Computed values

[DFT-HSE06] wurtzite InN (P63mc): calculated energy band gap = 0.56 eV; vs measured: band gap 0.7 eV (wurtzite, 298 K, approximate)
[DFT-PBEsol] Co3O4 (Fd-3m), neutral O vacancy, 28-atom cell: total spin magnetic moment of the cell = 0.056 μB, largest single-site spin moment (m_max) = 2.031 μB
[PET-MAD-S 1.6+D3(BJ) (machine-learned potential)] Cd4S3Se (Cm), (010) surface, 8.5 Å film: γ_surf = 0.50 J/m^2
[DFT-PBE] MnGa4 (Im-3m), neutral Ga interstitial, 30-atom cell: DOS near E_F (about ±0.4 eV) = 0.403 states/eV per atom, spin polarization around the Fermi energy = 4.75 %, total spin magnetic moment of the cell = 0.724 μB, largest single-site spin moment (m_max) = 1.571 μB